First-principles data

Crystal & Space group & Case & Theory & Remark & Result \\
\hline
hexagonal CrNi3 & #194 & neutral missing Cr atom (v_Cr), 24 atoms per supercell & r²SCAN & - & density of states N(E) averaged over approximately EF ± 0.4 eV 1.230 states/eV per atom; spin polarization ratio near the Fermi energy -37.14 %; total magnetization of the cell 3.274 μ_B; largest atomic spin magnetic moment 2.663 μ_B \\
orthorhombic NbVO5 & #62 & Ga-on-vanadium substitution (Ga_V), 1/4 substitution & r²SCAN & doubtful: the moment doesn't fit the electron count, so bands are partly filled on this k-mesh & total magnetization of the cell 1.5 μ_B; largest atomic spin magnetic moment 0.312 μ_B \\
orthorhombic VCr5 & #65 & - & r²SCAN & - & density of states N(E) averaged over approximately EF ± 0.2 eV 0.521 states/eV per atom \\
rhombohedral In2S3 & #167 & Co-on-In substitution (Co_In), 1/12 substitution & PBEsol+DMFT & - & largest lasting magnetic moment of any d shell in the paramagnetic regime 0.014 μ_B; highest instantaneous on-site magnetic moment of the d electrons 1.264 μ_B \\
tetragonal AlZrTaO6 & #102 & neutral missing O atom (v_O) (site 3 of 3), 36-atom simulation cell, with respect to the elemental phases & MACE-MPA-0 (machine-learned potential) & - & E_form 5.1 eV \\
trigonal TiSn2S2Se4 & #164 & I-on-Se substitution (I_Se) (next to 3 Ti), 1/16 substitution & B3LYP & - & calculated max. energy gap near EF 0.456 eV; calculated HOMO-LUMO gap 0.000 eV \\
tetragonal TaPd9Zn2 & #123 & neutral missing Pd atom (v_Pd) (site 4 of 4), 48-atom simulation cell, with respect to the elemental phases & r²SCAN & - & E_form 1.8 eV \\
trigonal W2Mo4C5Si & #156 & Sb-on-Si substitution (Sb_Si), 1/4 substitution & rev-vdW-DF2 & - & density of states N(E) averaged over approximately EF ± 0.4 eV 0.376 states/eV per atom \\
hexagonal Sc4GaC2Bi(11-20) slab & #187 & slab thickness = 8.4 Å & HSE & doubtful: it includes the strain energy of another functional's geometry & γ_surf 1.4 J/m^2 \\
tetragonal Zr5Te4 & #87 & N-on-Te substitution (N_Te), 1/12 substitution & MS1 & doubtful: it includes the strain energy of another functional's geometry & energy of substitution 0.7 eV \\
hexagonal CsSnBi(10-10) slab & #186 & slab thickness = 4.0 Å & HSE03 & - & electron affinity (EA) 3.4 eV \\
wolframite-type ScTaO4 & #13 & Lu-on-Ta substitution (Lu_Ta), 1/4 substitution & GGA-PBEsol & - & energy of substitution 4.1 eV \\
MgScIrNi & F-43m & (110) surface, 8.8 Å film & HSE & - & work function 3.9 eV \\
La2Ni3PtSi2Ge2 & I212121 & - & DFT-LDA & doubtful: it includes the strain energy of another functional's geometry & alloy formation enthalpy from the P-4m2 parent compounds La2Ni3PtGe4 and La2Ni3PtSi4 2.968 meV per atom \\
tetragonal TaMoN & #129 & Ca-on-Ta substitution (Ca_Ta), 1/8 substitution & r²SCAN & - & energy of substitution 0.3 eV \\
orthorhombic GeGa2O4 & #40 & Cd-on-Ga substitution (Cd_Ga), 1/12 substitution & DD-r2SCANH & doubtful & calculated max. energy gap near EF 3.368 eV \\
CaPdBN & P4/nmm & (100) surface, 5.6 Å film & r²SCAN & - & nearest-neighbor distance averaged over all atoms 1.818 Å; slab thickness d between the centres of the outermost atoms 3.866 Å; minimum interatomic distance 1.326 Å \\
orthorhombic Sc3RhGaAl2Ge2 & #38 & - & GGA-PBEsol & - & volume 17 Å³/atom \\
Ti2TaRu6Al3 & P-3m1 & - & HSE & - & density of states N(E) averaged over approximately EF ± 0.4 eV 0.545 states/eV per atom \\
cubic NaCaP(110) slab & #216 & slab thickness = 4.7 Å & HSE & - & electron affinity (EA) 2.2 eV \\
monoclinic Ti4Nb2CN5 & #12 & O-on-N substitution (O_N) (site 3 of 3), 1/15 substitution & r²SCAN & - & length of lattice vector a 10.16 Å; b 3.040 Å; c 8.634 Å; ⟨d⟩ from the doped site to its 6 NNs 2.262 Å; relative change in volume per atom 0.271 % \\
tetragonal HfPd14Al & #123 & neutral interstitial C atom (C_i), 32 atoms per supercell & MS-B86bl & - & density of states N(E) averaged over approximately EF ± 0.4 eV 0.857 states/eV per atom \\
tetragonal Rh4Ni5(100) slab & #139 & slab thickness = 3.9 Å & GGA-PBEsol & - & γ_surf 2.8 J/m^2 \\
monoclinic Fe2Ni5(001) slab & #15 & slab thickness = 12.7 Å & DFT-LDA & - & density of states N(E) averaged over approximately EF ± 0.2 eV 1.130 states/eV per atom; spin polarization ratio near the Fermi energy -70.01 %; largest atomic spin magnetic moment 3.097 μ_B \\